Computed values

According to r2SCAN, Zr₂TiInN (No. 123) has an absolute value of the nuclear quadrupole coupling constant of titanium of 57.5 MHz, a maximum titanium nuclear quadrupole resonance (NQR) frequency of 12.3 MHz, a Vzz(In) of -2.63 ×10²¹ V/m², an asymmetry parameter η of the In EFG tensor of 0.00, an absolute value of the nuclear quadrupole coupling constant of indium of 49.1 MHz and a maximum indium nuclear quadrupole resonance (NQR) frequency of 8.18 MHz.
According to r2SCAN, HfNi₁₄Ga (No. 123) has an absolute value of the nuclear quadrupole coupling constant of gallium of 0.846 MHz and a maximum gallium nuclear quadrupole resonance (NQR) frequency of 0.423 MHz.
According to r2SCAN, CrMn₅Ru₂ (No. 5) has an absolute value of the nuclear quadrupole coupling constant of ruthenium of 27.7 MHz and a maximum ruthenium nuclear quadrupole resonance (NQR) frequency of 7.43 MHz.
According to r2SCAN, CsK₄GaO₄ (No. 61) has an absolute value of the nuclear quadrupole coupling constant of gallium of 2.30 MHz and a maximum gallium nuclear quadrupole resonance (NQR) frequency of 1.27 MHz.
At the r2SCAN level, Ba₃In(BO₃)₃ (No. 148) shows an absolute value of the nuclear quadrupole coupling constant of boron of 2.63 MHz and a maximum boron nuclear quadrupole resonance (NQR) frequency of 1.32 MHz.
According to r2SCAN, Y₃RuPd₂ (No. 123) has an absolute value of the nuclear quadrupole coupling constant of palladium of 27.7 MHz and a maximum palladium nuclear quadrupole resonance (NQR) frequency of 8.30 MHz.
At the r2SCAN+U+rVV10 level, CsNaWBr6 (P-31c) shows an absolute value of the nuclear quadrupole coupling constant of bromine of 216 MHz and a maximum bromine nuclear quadrupole resonance (NQR) frequency of 109 MHz.
At the r2SCAN level, Ca2BiPdO6 (P21/c) shows an absolute value of the nuclear quadrupole coupling constant of bismuth of 60.4 MHz and a maximum bismuth nuclear quadrupole resonance (NQR) frequency of 9.83 MHz.
According to r2SCAN, La₂NiPt₃As₄ (No. 115) has an absolute value of the nuclear quadrupole coupling constant of nickel of 1.99 MHz and a maximum nickel nuclear quadrupole resonance (NQR) frequency of 0.997 MHz.
According to r2SCAN, MnCu₆Zn (No. 12) has an absolute value of the nuclear quadrupole coupling constant of zinc of 2.13 MHz and a maximum zinc nuclear quadrupole resonance (NQR) frequency of 0.639 MHz.
According to r2SCAN, τ-manganese aluminum (No. 123) has an absolute value of the nuclear quadrupole coupling constant of aluminum of 2.78 MHz and a maximum aluminum nuclear quadrupole resonance (NQR) frequency of 0.834 MHz.
According to r2SCAN, La2Ni3CuGe4 (P-4m2) has an absolute value of the nuclear quadrupole coupling constant of copper of 0.742 MHz and a maximum copper nuclear quadrupole resonance (NQR) frequency of 0.371 MHz.